DFT results

YAu₂In (P6₃/mmc) by r²SCAN → field gradient Vzz (Y) -3.53 ×10²¹ V/m², field gradient's asymmetry (Y) 0.00, field gradient Vzz (In) 16.1 ×10²¹ V/m², field gradient's asymmetry (In) 0.00, quadrupole coupling size (In) 301 MHz, highest NQR line (In) 50.2 MHz
Ca3In12Sn (P4/mmm) by r²SCAN → field gradient Vzz (Sn) 5.81 ×10²¹ V/m², field gradient's asymmetry (Sn) 0.00
LiCuNp₂O₂Se₂ (P4̄m2) by r²SCAN → field gradient Vzz (Li) 0.00 ×10²¹ V/m², field gradient Vzz (Cu) -0.47 ×10²¹ V/m², field gradient's asymmetry (Cu) 0.18, quadrupole coupling size (Cu) 2.52 MHz, highest NQR line (Cu) 1.27 MHz, field gradient Vzz (Se) -7.64 ×10²¹ V/m²
Cs₂CaMgP₂ (P4̄m2) by r²SCAN+rVV10 → field gradient Vzz (P) -4.90 ×10²¹ V/m², field gradient's asymmetry (P) 0.69